DFT results

formula  space group  functional  remark  ΔE_f [eV per atom]  expt.
cesium lead bromide (CsPbBr3)  I4/mcm  LDA  doubtful: it includes the strain energy of another functional's geometry  -1.54  -
Mo4STe7  Pm  rev-vdW-DF2  -  -0.33  -
manganese thallium sulfide (Mn2TlS2)  I4/mmm  PET-OMat-S (machine-learned potential)  doubtful: it relaxed to a cell whose proportions differ from the given one's by over 8%  -0.41  -
KHS  P21/m  SevenNet-0 (machine-learned potential)  -  -0.82  KHS (R-3m): formation enthalpy -64.5 kcal/mol